Calculated properties

Q: What does PET-OMAD-S (machine-learned potential) give for AgAu2Zn in Pm?
A: The shear modulus (Hill average) is 24.52 GPa, the Young's modulus (Hill average) is 69.37 GPa, the Poisson's ratio (Hill average) is 0.415, the longitudinal speed of sound in a polycrystal is 3.393 km/s, the transverse speed of sound in a polycrystal is 1.296 km/s and the elastic Debye temperature is 173.2 K.

Task: estimate the r²SCAN result for ordered ZrSe0.75S0.25 in I4mm.
Answer: density of states within about 0.4 eV of the Fermi level 0.575 states/eV per atom, highest zone-centre vibration of the computed cell 280.1 cm⁻¹ and energy of mixing from ZrS and ZrSe in the P4/nmm structure 13.94 meV/atom